First-principles data

Within rev-vdW-DF2, the band of the bend of GeH bonded to Ge and two Si (the lower in wavenumber of 2 such; one mode per cell) at the reacting site after the step H2O(g) → OH* + H* (at the two atoms of one dimer (bare Ge and bare Ge)) on otherwise H-covered Si(001)-2×1 (2.4 nm² cell) (remark: the product may have lower forms) is found to have a harmonic frequency of 506 cm-1.
The F-vacancy pair (F_O–V_Si) in α-quartz SiO₂ (P3₂21) (charge -2, C1 symmetry, local vibrational mode: the only one, mainly a stretch of Si-F, in a phonon gap) was studied in PBEsol at r2SCAN's lattice (remark: its lab check passed, but had no case like this), where its harmonic vibrational frequency equals 949 cm-1.